r²SCAN+SOC predicts that TaTi3V6W2 in R3m (remark: doubtful: it includes the strain energy of another functional's geometry) has a formation energy referenced to the R-3m phases of Ta2V3W and Ti2V3W of 1.993 meV/atom. vdW-DF2 gives Ta3TiV6W2 in R3m (remark: doubtful: it includes the strain energy of another functional's geometry) a formation energy referenced to the R-3m phases of Ta2V3W and Ti2V3W of 0.982 meV/atom.